Calculated properties

When HfScP2(10-10) surface [No. 166] (5.3 Å thick film) is calculated with r2SCAN meta-GGA, the nearest-neighbor distance averaged over all atoms is 2.518 Å, the vertical distance between the film's topmost and bottommost nuclei is 5.129 Å and the shortest interatomic distance is 2.475 Å.

When a freestanding sheet of NbZr3Te8 [No. 166] (2 monolayers) is calculated with BEEF-vdW (remark: doubtful), the work function φ is 5.01 eV.

When a neutral Mg-site vacancy (V_Mg) in MnMgSi [No. 129] (calculated in a cell of 24 atoms) is calculated with DFT (PBEsol), the DOS near EF (about ±0.4 eV) is 0.576 states/eV per atom, the spin polarisation near the Fermi level is -18.37 %, the total spin moment per cell is 13.8 Bohr magnetons and the largest on-site spin moment is 1.867 Bohr magnetons.

We ran r2SCAN meta-GGA on monoclinic NbAlO4(001) surface (6.2 Å thick film) and found that its nearest-neighbor distance averaged over all atoms is 1.859 Å, its vertical distance between the film's topmost and bottommost nuclei is 4.600 Å and its shortest interatomic distance is 1.787 Å.

When Ni8Pt [No. 139] is calculated with MEAM (force field), the minimum optical phonon frequency ω_min at the Γ point (imaginary modes negative) is 137.0 cm-1.

We ran r2SCAN meta-GGA on neutral O in an interstitial position (O_i) in AlInY2N4 [No. 6] (32-atom supercell, referenced to the pure elements) and found that its energy of formation is -2.01 eV.

When Cu5Ag4 [No. 156] is calculated with PBEsol+D3(BJ), the DOS near EF (about ±0.4 eV) is 0.279 states/eV per atom.

We ran DFT-LDA on a substitutional Mo impurity at the W site (Mo_W) (next to 12 V and 2 W) in W3V13 [No. 38] (1 in every 6 substituted) and found that its DOS near EF (about ±0.4 eV) is 1.408 states/eV per atom.

When F substituting for O (1-fold site) in RbInMo2O8 [P-3m1] (1 in 24) is calculated with DFT-LDA (remark: doubtful: it includes the strain energy of another functional's geometry), the substitution energy E_sub is 0.56 eV.

We ran WC on beta-Hf and found that its DOS near EF (about ±0.4 eV) is 1.844 states/eV per atom.

When RuMo5Nb6(001) surface [No. 71] (20.3 Å thick film) is calculated with HISS, the work function φ is 4.66 eV.

We ran HISS on a sheet of Zr2VTe6 and found that its largest on-site spin moment is 2.020 Bohr magnetons.

When AlNiRuNb [No. 216] is calculated with PET-OMat-S (machine-learned potential), the cell volume per atom is 14.3 Å³/atom.

We ran r2SCAN meta-GGA on a neutral native F interstitial (F_i) in RhNiF6 [No. 149] (calculated in a cell of 24 atoms) and found that its total spin moment per cell is 8 Bohr magnetons and its largest on-site spin moment is 1.779 Bohr magnetons.

We ran WC on a substitutional Li impurity at the Cu site (Li_Cu) in Cu6TaTi2 [No. 191] (doped with 16.7% lithium) and found that its DOS near EF (about ±0.4 eV) is 0.613 states/eV per atom.

When a neutral Si-on-Hf antisite in Hf2Mo3Si [P63/mmc] (36-atom cell, from the pure elements) is calculated with OFR2 (remark: doubtful: it includes the strain energy of another functional's geometry), the energy of formation is 1.71 eV.

When Na substituting for Cs (10-fold site) in Cs3MnI5 [I4/mcm] (1 in 12) is calculated with DFT (PBEsol), the total spin moment per cell is 20 Bohr magnetons and the largest on-site spin moment is 4.316 Bohr magnetons.

We ran HSE06 hybrid DFT on the (100) surface of TiAgAl2 [I-4m2] (9.7 Å film) and found that its calculated E_gap is 0.00 eV.

When SnBe2SiP4 [No. 82] is calculated with DFT (PBEsol), the cell volume per atom is 17.9 Å³/atom.

We ran GW (G₀W₀@r2SCAN) on a substitutional Bi impurity at the Se site (Bi_Se) (site 1 of 2) in ZnBeSe2 [No. 33] (1 in every 16 substituted) and found that its calculated largest Eg near the Fermi energy is 1.904 eV and its calculated energy gap between occupied and unoccupied states is 0.891 eV.

We ran HSE06 hybrid DFT on PbCdO3 [No. 148] and found that its lattice parameter along the a axis is 5.649 Å, its c lattice constant is 15.10 Å, its crystal density is 8.776 g/cm3, its nearest-neighbor distance averaged over all atoms is 2.154 Å and its shortest interatomic distance is 2.132 Å.

We ran HSE06 hybrid DFT on HgSbAs [No. 156] and found that its DOS near EF (about ±0.2 eV) is 0.240 states/eV per atom and its average Fermi velocity is 8.454 10⁵ m/s.

When Co2HfSc(110) surface [No. 123] (4.4 Å thick film) is calculated with HISS (remark: doubtful: it includes the strain energy of another functional's geometry), the surface energy per unit area is 2.20 J m⁻².

When a substitutional S impurity at the O site (S_O) in BiLaCa2O6 [No. 148] (doped with 4.17% sulfur) is calculated with DFT (PBEsol), the calculated energy gap between occupied and unoccupied states is 1.699 eV.